Simulation summary

formula & space group & case & method & result \\
\hline
TaNb2MoGe8 & Pm & neutral Ge vacancy (site 8 of 8), 24-atom cell & DFT-r2SCAN & density of states within about 0.4 eV of the Fermi level 0.490 states/eV per atom \\
Hf7TaC6N2 & Cm & neutral Hf vacancy (site 7 of 7), 48-atom cell & r2SCAN-L & density of states within about 0.4 eV of the Fermi level 0.169 states/eV per atom \\
NbRh$_2$Al$_3$ & P4/mmm & - & HISS & density of states within about 0.4 eV of the Fermi level 0.256 states/eV per atom \\
Co$_4$Ag$_5$Cu$_3$ & P3m1 & Fe replacing Co (next to 9 Co and 3 Cu), dopant: Fe, 25% & HSE12 & density of states within about 0.4 eV of the Fermi level 0.294 states/eV per atom; spin polarisation near the Fermi level -26.18 %; net spin moment of the cell 9.622 μB; largest spin moment on one atom 3.471 μB \\
La2Ir2O7 & Fd-3m & - & mBEEF & density of states within about 0.4 eV of the Fermi level 0.394 states/eV per atom \\
YRhPdIn & F-43m & neutral In-on-Rh antisite, 32-atom cell & HISS & density of states within about 0.4 eV of the Fermi level 0.427 states/eV per atom \\
CaCoGa$_4$ & P2$_1$/m & - & DFT-r2SCAN & density of states within about 0.4 eV of the Fermi level 0.497 states/eV per atom \\
PdAuBi$_6$ & R$\bar{3}$ & neutral Au on the Pd site, 32 atoms/cell & WC & density of states within about 0.4 eV of the Fermi level 0.500 states/eV per atom \\